DFT results

Q: What does DFT-r2SCAN give for Co<sub>6</sub>Cu<sub>5</sub>Ru (Pm, No. 6)?
A: The unit-cell edge length a is 4.397 Å, the lattice parameter b is 2.503 Å and the lattice constant c is 12.43 Å.

Q: What does DFT-r2SCAN give for CaClInO<sub>2</sub> (C2/m, No. 12)?
A: The unit-cell edge length a is 11.11 Å, the lattice parameter b is 3.970 Å and the lattice constant c is 8.467 Å.

Q: What does DFT-HSE06 give for Pb<sub>2</sub>SSnTe<sub>2</sub> (P3m1, No. 156)?
A: The unit-cell edge length a is 4.435 Å, the lattice constant c is 10.97 Å, the density ρ is 7.291 g/cc, the ⟨d<sub>NN</sub>⟩ is 3.054 Å and the shortest interatomic contact is 2.935 Å.

Q: What does DFT-r2SCAN give for Pt substituting for Au in BaAuGe (P213) (25% Pt)?
A: The unit-cell edge length a is 6.902 Å, the average bond length at the dopant site (3 nearest neighbors) is 2.415 Å and the relative change in mean atomic volume is -1.606 %.